Calculated properties

an O vacancy near the interface of SiO2 on Si-strained Si0.75Ge0.25(110) (5.1 Å deep in the a-SiO2 layer measured from interface 1, bonded to 2 Si) was studied in TASK (remark: one site in one model; one charge is only metastable; its rebonding leaves an atom further out short of a bond; the defect moves or rebonds away from this site; not converged with the cell's size; the same calculation in HSE06 missed its lab check), where its transition level above valence band of Si0.75Ge0.25 (+2/0) equals -0.83 eV.
N on Si's site near the interface of pseudomorphic Si0.75Ge0.25 on Si(001) (Si side of interface 1, d = 0.3 Å) was studied in DFT (r2SCAN) (remark: one site in one model; one charge is only metastable; the same calculation in HSE06 missed its lab check), where its transition level above valence band of Si0.75Ge0.25 (+1/0) equals -0.14 eV.
As at the Si site with added H near the interface of a HfO2/SiO2 bilayer on Si0.75Ge0.25(001) strained to match Si (d = 3.1 Å into Si0.75Ge0.25, measured from interface 1 (SiO2 on the upper (001) face of Si0.75Ge0.25)) was studied in hybrid DFT (HSE06) (remark: one site in one model; one charge is only metastable; the passivant doesn't stay bonded at the defect; this method missed its lab check), where its transition level above valence band of Si0.75Ge0.25 (+2/0) equals -0.08 eV and its transition level above valence band of Si0.75Ge0.25 (+1/0) equals -0.19 eV.